DFT results

Cd4TeSe3 in P63mc | PET-OMat-S (machine-learned potential) | alloy formation enthalpy from the P63mc parent compounds CdTe and CdSe: 6.555 meV/atom
corundum-type diindium trioxide, (0001) facet, 12.3 Å thick | PBE+D3(BJ) | VBM depth below vacuum: 6.14 eV [measured: In2O3 (Ia-3): ionisation energy = 8.15 eV]
chalcopyrite CdSnP2 in I-42d | r²SCAN+D3(BJ) | cell volume per atom: 25.1 Å3/atom
Fe2Co3PtNi2 in R3m | DFT-PBE (remark: doubtful: the cell and its end members may not have kept one structure) | alloy formation enthalpy from the R3m parent compounds FeCo2Ni and FePt2Ni: 44.06 meV/atom
CuSiO3 (copper(II) metasilicate) in Pmma, freestanding sheet, thickness 1 layer | SevenNet-l3i5 (machine-learned potential) (remark: not the ground state; doubtful: it includes the strain energy of another functional's geometry) | enthalpy of formation: -1.78 eV per atom
Sb3GaSe4Te2, Sb_Te (q = 0) (site 2 of 2) in a sheet, periodic cell with 20 atoms | HSEsol (remark: doubtful: the run may have ended in a false, metastable or unconverged electronic or spin state) | calculated widest DOS gap near the Fermi level E_F: 0.335 eV | calculated E_LUMO − E_HOMO: 0.000 eV | total spin magnetic moment of the cell: 1 μB | maximum atom-resolved spin moment: 0.216 μB
TaNbCN in R3m | DFT-r2SCAN | a-axis lattice constant: 3.148 Å | lattice parameter c: 15.47 Å
SnGeSe2 in Pmc21 | rev-vdW-DF2 | cell volume per atom: 25.4 Å3/atom
CoAl (cobalt monoaluminide) in R-3m, (10-10) facet, 6.2 Å thick | DFT-PBEsol | net spin moment: 0.32 μB per atom
SnCSi in P3m1 | DFT-HSE06 | calculated minimum direct energy gap: 0.453 eV
Na2WO4 in Fd-3m | vdW-DF | calculated widest DOS gap near the Fermi level E_F: 4.982 eV | calculated E_LUMO − E_HOMO: 4.982 eV
cubic gallium monophosphide, V_P (q = 0), periodic cell with 32 atoms | DFT-PBE (remark: doubtful) | total spin magnetic moment of the cell: 0.001 μB | maximum atom-resolved spin moment: 0.000 μB
Al2GeSiO7 in Cm, (010) facet, 11.8 Å thick | HSE06@PBE | VBM depth below vacuum: 8.50 eV
B3N2P in Cm, V_B (q = 0) (site 1 of 6), periodic cell with 36 atoms | DFT-r2SCAN | calculated widest DOS gap near the Fermi level E_F: 0.325 eV | calculated E_LUMO − E_HOMO: 0.000 eV
Ca3PI3 in I4132, Cu_i (q = 0), periodic cell with 28 atoms | DFT-r2SCAN | largest displacement of a host atom: 0.367 Å
ZrGeO4 (zirconium orthogermanate) in Cmmm, (010) facet, 10.0 Å thick | HSE06@PBE | VBM depth below vacuum: 8.20 eV
In2GaP3 in Imm2, (010) surface, 18.2 Å film | rVV10 | conduction band minimum below the vacuum level: 4.28 eV
Si2C (disilicon carbide) in C2221 | DFT-PBE | electronic DOS in a window of about ±0.4 eV centered on the Fermi energy: 0.065 states/eV per atom
Mg2Zn3O5 in Cm, Au_Mg (site 2 of 2), 25% Au substitution | DFT-r2SCAN | total spin magnetic moment of the cell: 0.974 μB | maximum atom-resolved spin moment: 0.370 μB
K2TaNbO6 in P4/mmm | DFT-PBEsol | cell volume per atom: 12.7 Å3/atom
rock-salt ScN in Fm-3m, (001) surface, 13.6 Å film | DFT-PBE | electronic DOS in a window of about ±0.2 eV centered on the Fermi energy: 0.015 states/eV per atom
MnFeGaAs in P21 | DFT-PBEsol | electronic DOS in a window of about ±0.2 eV centered on the Fermi energy: 0.661 states/eV per atom | spin polarisation in the vicinity of the Fermi level: -54.81 % | maximum atom-resolved spin moment: 1.841 μB
HfTa4NbC6 in P2/m | DFT-r2SCAN | electronic DOS in a window of about ±0.4 eV centered on the Fermi energy: 0.292 states/eV per atom
WMoTe4 in C2/m, sheet, 2 layers | HSE06@PBE | calculated minimum direct energy gap: 1.470 eV